First-principles data

We ran PBE+D3(BJ) on AlBN$_{2}$ (P$\bar{3}$m1, trigonal) and found that its unit cell dimension a is 2.866 Å, its lattice parameter c is 13.79 Å, its mass density is 2.227 g/cm3 and its mean nearest-neighbour distance is 1.655 Å.
We ran DFT-PBEsol on In4AlSb5 (Imm2) (at 1 GPa) and found that its unit cell dimension a is 4.542 Å, its b is 22.63 Å, its lattice parameter c is 6.379 Å, its mass density is 5.547 g/cm3, its mean nearest-neighbour distance is 2.741 Å and its minimum first-shell coordination distance d$_{min}$ of In is 2.792 Å.